Computed values

Task: estimate the r2SCAN+rVV10//rev-vdW-DF2 result for CH3-covered Si/Ti-terminated Ti5Si3(0001) (slab area 1.44 × 10⁻¹⁴ cm² per cell) (remark: not checked against measurements; the surface itself rearranges; at best metastable in rev-vdW-DF2; run without spin, with rev-vdW-DF2's change with spin added).
Answer: E_ads per adsorbate at 11.1 nm⁻² (average, negative = bound) -1.50 eV

Q: What does rev-vdW-DF2 give for adsorbed PF3 on the Ni-terminated (100) surface of δ-Ni2Si (axis setting b < a < c) (slab area 1.05 × 10⁻¹⁴ cm² per cell) (remark: not checked against measurements)?
A: The E_ads per adsorbate at 1.0 nm⁻² (average, negative = bound) is -1.64 eV, the E_ads per adsorbate at 1.9 nm⁻² (average, negative = bound) is -1.64 eV, the E_ads per adsorbate at 2.9 nm⁻² (average, negative = bound) is -1.63 eV, the E_ads per adsorbate at 3.8 nm⁻² (average, negative = bound) is -1.59 eV, the E_ads per adsorbate at 4.8 nm⁻² (average, negative = bound) is -1.45 eV and the E_ads per adsorbate at 5.7 nm⁻² (average, negative = bound) is -1.30 eV.

Q: What does rev-vdW-DF2 give for the CO adsorbate layer on the mixed Mo–N termination of β-Mo2N(001) (slab area 1.08 × 10⁻¹⁴ cm² per cell) (remark: not checked against measurements; the surface itself rearranges; a forced packing, past saturation)?
A: The E_ads per adsorbate at 16.7 nm⁻² (average, negative = bound) is -0.79 eV.

Task: estimate the r2SCAN+rVV10//rev-vdW-DF2 result for CO on Pt(111) (slab area 1.29 × 10⁻¹⁴ cm² per cell) (remark: the surface itself rearranges; a forced packing, past saturation).
Answer: E_ads per adsorbate at 15.5 nm⁻² (average, negative = bound) -1.08 eV

Q: What does optB88-vdW//rev-vdW-DF2 give for an adsorbed layer of C6H6 on Al-terminated Al3Ti(110) (slab area 1.4 × 10⁻¹⁴ cm² per cell) (remark: not checked against measurements; the surface itself rearranges; at best metastable in rev-vdW-DF2; a forced packing, past saturation)?
A: The E_ads per adsorbate at 4.3 nm⁻² (average, negative = bound) is 1.08 eV.

Q: What does optB88-vdW//rev-vdW-DF2 give for an adsorbed layer of AlF on Al-terminated Al3Ta(110) (slab area 1.4 × 10⁻¹⁴ cm² per cell) (remark: not checked against measurements; at best metastable in rev-vdW-DF2; lies above a mixture of thinner and denser layers in rev-vdW-DF2)?
A: The E_ads per adsorbate at 6.5 nm⁻² (average, negative = bound) is -1.73 eV.

Task: estimate the optB88-vdW//rev-vdW-DF2 result for N(CH3)3 on Ir(111) (slab area 1.03 × 10⁻¹⁴ cm² per cell).
Answer: E_ads per adsorbate at 1.0 nm⁻² (average, negative = bound) -1.47 eV, E_ads per adsorbate at 1.9 nm⁻² (average, negative = bound) -1.25 eV, E_ads per adsorbate at 2.9 nm⁻² (average, negative = bound) -1.06 eV and E_ads per adsorbate at 3.9 nm⁻² (average, negative = bound) -0.86 eV

Q: What does r2SCAN+rVV10//rev-vdW-DF2 give for the C6H6 overlayer on tetragonal MoSi2(110) (mixed Mo/Si termination) (slab area 1.61 × 10⁻¹⁴ cm² per cell) (remark: not checked against measurements)?
A: The E_ads per adsorbate at 0.6 nm⁻² (average, negative = bound) is -0.82 eV, the E_ads per adsorbate at 1.2 nm⁻² (average, negative = bound) is -0.81 eV, the E_ads per adsorbate at 1.9 nm⁻² (average, negative = bound) is -0.80 eV, the E_ads per adsorbate at 2.5 nm⁻² (average, negative = bound) is -0.74 eV, the E_ads per adsorbate at 3.1 nm⁻² (average, negative = bound) is -0.72 eV and the E_ads per adsorbate at 3.7 nm⁻² (average, negative = bound) is -0.68 eV.

Q: What does optB88-vdW//rev-vdW-DF2 give for CH3(ads) on tetragonal WSi2(112), Si termination (slab area 1.24 × 10⁻¹⁴ cm² per cell) (remark: not checked against measurements; the surface itself rearranges; may be far too high, as forms that rebuild the surface were set aside)?
A: The E_ads per adsorbate at 10.5 nm⁻² (average, negative = bound) is -1.96 eV.

Q: What does RPBE//rev-vdW-DF2 give for ethylbenzene-covered Mo(321) (1.11 nm² cell, PhEt: ethylbenzene) (remark: not checked against measurements)?
A: The E_ads per adsorbate at 0.9 nm⁻² (average, negative = bound) is -0.91 eV, the E_ads per adsorbate at 1.8 nm⁻² (average, negative = bound) is -0.70 eV, the E_ads per adsorbate at 2.7 nm⁻² (average, negative = bound) is -0.22 eV and the E_ads per adsorbate at 3.6 nm⁻² (average, negative = bound) is 0.77 eV.

Q: What does optB88-vdW//rev-vdW-DF2 give for AlF on Ru(0001) (slab area 1.02 × 10⁻¹⁴ cm² per cell) (remark: not checked against measurements; at best metastable in rev-vdW-DF2; lies above a mixture of thinner and denser layers in rev-vdW-DF2)?
A: The E_ads per adsorbate at 12.8 nm⁻² (average, negative = bound) is -2.96 eV.

Task: estimate the RPBE//rev-vdW-DF2 result for the C6H6-covered Si-terminated TiSi(210) surface (cell axes b < c < a) (slab area 1.95 × 10⁻¹⁴ cm² per cell) (remark: not checked against measurements).
Answer: E_ads per adsorbate at 0.5 nm⁻² (average, negative = bound) 0.20 eV, E_ads per adsorbate at 1.0 nm⁻² (average, negative = bound) 0.22 eV, E_ads per adsorbate at 1.5 nm⁻² (average, negative = bound) 0.23 eV, E_ads per adsorbate at 2.1 nm⁻² (average, negative = bound) 0.24 eV, E_ads per adsorbate at 2.6 nm⁻² (average, negative = bound) 0.32 eV and E_ads per adsorbate at 3.1 nm⁻² (average, negative = bound) 0.34 eV

Task: estimate the optB88-vdW//rev-vdW-DF2 result for CH3-covered Co/Si-terminated CoSi2(110) (slab area 1.21 × 10⁻¹⁴ cm² per cell) (remark: not checked against measurements).
Answer: E_ads per adsorbate at 0.8 nm⁻² (average, negative = bound) -2.28 eV, E_ads per adsorbate at 3.3 nm⁻² (average, negative = bound) -2.18 eV, E_ads per adsorbate at 4.9 nm⁻² (average, negative = bound) -2.17 eV, E_ads per adsorbate at 6.6 nm⁻² (average, negative = bound) -2.11 eV, E_ads per adsorbate at 8.2 nm⁻² (average, negative = bound) -2.02 eV and E_ads per adsorbate at 9.9 nm⁻² (average, negative = bound) -1.94 eV

Task: estimate the optB88-vdW//rev-vdW-DF2 result for an adlayer of cod on Rh(211) (1.78 nm² cell, cod: 1,5-cyclooctadiene) (remark: not checked against measurements).
Answer: E_ads per adsorbate at 0.6 nm⁻² (average, negative = bound) -2.67 eV, E_ads per adsorbate at 1.1 nm⁻² (average, negative = bound) -2.67 eV, E_ads per adsorbate at 1.7 nm⁻² (average, negative = bound) -2.48 eV, E_ads per adsorbate at 2.2 nm⁻² (average, negative = bound) -2.36 eV and E_ads per adsorbate at 2.8 nm⁻² (average, negative = bound) -2.06 eV

Q: What does rev-vdW-DF2 give for an adlayer of iPr-dad on Co/Si-terminated CoSi(100) (1.56 nm² cell, iPr-dad: 1,4-diisopropyl-1,4-diazabutadiene) (remark: not checked against measurements)?
A: The E_ads per adsorbate at 0.6 nm⁻² (average, negative = bound) is -2.80 eV, the E_ads per adsorbate at 1.3 nm⁻² (average, negative = bound) is -2.77 eV, the E_ads per adsorbate at 1.9 nm⁻² (average, negative = bound) is -2.32 eV and the E_ads per adsorbate at 2.6 nm⁻² (average, negative = bound) is -1.63 eV.

Q: What does optB88-vdW//rev-vdW-DF2 give for an adsorbed layer of PF3 on Si-terminated Mo3Si(110) (slab area 1.35 × 10⁻¹⁴ cm² per cell) (remark: not checked against measurements)?
A: The E_ads per adsorbate at 0.7 nm⁻² (average, negative = bound) is -1.43 eV, the E_ads per adsorbate at 1.5 nm⁻² (average, negative = bound) is -1.43 eV, the E_ads per adsorbate at 2.2 nm⁻² (average, negative = bound) is -1.43 eV, the E_ads per adsorbate at 3.0 nm⁻² (average, negative = bound) is -1.40 eV, the E_ads per adsorbate at 3.7 nm⁻² (average, negative = bound) is -1.36 eV and the E_ads per adsorbate at 4.4 nm⁻² (average, negative = bound) is -1.31 eV.

Q: What does rev-vdW-DF2 give for AlCl on Co(0001) (slab area 0.85 × 10⁻¹⁴ cm² per cell) (remark: not checked against measurements; a forced packing, past saturation; the program warned about an electronic state)?
A: The E_ads per adsorbate at 11.8 nm⁻² (average, negative = bound) is -2.24 eV.

Q: What does rev-vdW-DF2 give for PF3-covered Al/Rh-terminated RhAl(110) (slab area 1.01 × 10⁻¹⁴ cm² per cell) (remark: not checked against measurements)?
A: The E_ads per adsorbate at 1.0 nm⁻² (average, negative = bound) is -1.74 eV, the E_ads per adsorbate at 2.0 nm⁻² (average, negative = bound) is -1.74 eV, the E_ads per adsorbate at 3.0 nm⁻² (average, negative = bound) is -1.76 eV, the E_ads per adsorbate at 4.0 nm⁻² (average, negative = bound) is -1.77 eV, the E_ads per adsorbate at 4.9 nm⁻² (average, negative = bound) is -1.51 eV and the E_ads per adsorbate at 5.9 nm⁻² (average, negative = bound) is -1.20 eV.

Q: What does r2SCAN+rVV10//rev-vdW-DF2 give for CH3 on CsCl-type RuSi(110) with mixed Ru/Si termination (slab area 0.97 × 10⁻¹⁴ cm² per cell) (remark: not checked against measurements; the surface itself rearranges; at best metastable in rev-vdW-DF2; a forced packing, past saturation)?
A: The E_ads per adsorbate at 13.4 nm⁻² (average, negative = bound) is -0.84 eV.

Task: estimate the RPBE//rev-vdW-DF2 result for an adlayer of tmeda on Ni/Si-terminated NiSi(111) (1.54 nm² cell, tmeda: tetramethylethylenediamine) (remark: not checked against measurements).
Answer: E_ads per adsorbate at 0.6 nm⁻² (average, negative = bound) 0.02 eV, E_ads per adsorbate at 1.3 nm⁻² (average, negative = bound) 0.30 eV, E_ads per adsorbate at 1.9 nm⁻² (average, negative = bound) 0.19 eV and E_ads per adsorbate at 2.6 nm⁻² (average, negative = bound) 0.18 eV

Q: What does rev-vdW-DF2 give for an adlayer of PF3 on Al/Ru-terminated RuAl(110) (1.01 nm² cell) (remark: not checked against measurements; a forced packing, past saturation)?
A: The E_ads per adsorbate at 6.9 nm⁻² (average, negative = bound) is -1.19 eV.

Task: estimate the RPBE//rev-vdW-DF2 result for Al-terminated γ-TiAl(110) bearing a NH3 adlayer (slab area 1.37 × 10⁻¹⁴ cm² per cell) (remark: not checked against measurements).
Answer: E_ads per adsorbate at 0.7 nm⁻² (average, negative = bound) -0.58 eV, E_ads per adsorbate at 2.9 nm⁻² (average, negative = bound) -0.41 eV, E_ads per adsorbate at 4.4 nm⁻² (average, negative = bound) -0.27 eV and E_ads per adsorbate at 5.8 nm⁻² (average, negative = bound) -0.15 eV

Task: estimate the RPBE//rev-vdW-DF2 result for an adlayer of AlCl on Al-terminated θ-CuAl2(001) (1.46 nm² cell) (remark: not checked against measurements; lies above a mixture of thinner and denser layers in rev-vdW-DF2).
Answer: E_ads per adsorbate at 5.5 nm⁻² (average, negative = bound) -1.46 eV and E_ads per adsorbate at 6.8 nm⁻² (average, negative = bound) -1.45 eV

Q: What does RPBE//rev-vdW-DF2 give for an adsorbed layer of PF3 on Si-terminated Mo5Si3(110) (slab area 1.01 × 10⁻¹⁴ cm² per cell) (remark: not checked against measurements)?
A: The E_ads per adsorbate at 1.0 nm⁻² (average, negative = bound) is -0.61 eV, the E_ads per adsorbate at 2.0 nm⁻² (average, negative = bound) is -0.59 eV, the E_ads per adsorbate at 3.0 nm⁻² (average, negative = bound) is -0.55 eV and the E_ads per adsorbate at 4.0 nm⁻² (average, negative = bound) is -0.30 eV.

Task: estimate the r2SCAN+rVV10//rev-vdW-DF2 result for NH3 on Cu(111) (slab area 0.9 × 10⁻¹⁴ cm² per cell) (remark: at best metastable in rev-vdW-DF2).
Answer: E_ads per adsorbate at 5.5 nm⁻² (average, negative = bound) -0.48 eV

Q: What does rev-vdW-DF2 give for an adlayer of NO on Si-terminated NbSi2(10-12) (1.53 nm² cell) (remark: not checked against measurements; the surface itself rearranges)?
A: The E_ads per adsorbate at 3.9 nm⁻² (average, negative = bound) is -2.56 eV and the E_ads per adsorbate at 5.2 nm⁻² (average, negative = bound) is -2.54 eV.

Q: What does RPBE//rev-vdW-DF2 give for an adlayer of iPr-dad on Al/Co-terminated CoAl(110) (1.6 nm² cell, iPr-dad: 1,4-diisopropyl-1,4-diazabutadiene) (remark: not checked against measurements; at best metastable in rev-vdW-DF2; a forced packing, past saturation)?
A: The E_ads per adsorbate at 3.1 nm⁻² (average, negative = bound) is 3.02 eV.

Task: estimate the optB88-vdW//rev-vdW-DF2 result for an adlayer of NO on Al/Ni-terminated NiAl(110) (0.94 nm² cell) (remark: not checked against measurements; the surface itself rearranges).
Answer: E_ads per adsorbate at 8.5 nm⁻² (average, negative = bound) -1.72 eV

Q: What does rev-vdW-DF2 give for NH3 on Ni(111) (slab area 0.85 × 10⁻¹⁴ cm² per cell) (remark: not checked against measurements; at best metastable in rev-vdW-DF2)?
A: The E_ads per adsorbate at 7.1 nm⁻² (average, negative = bound) is -0.45 eV.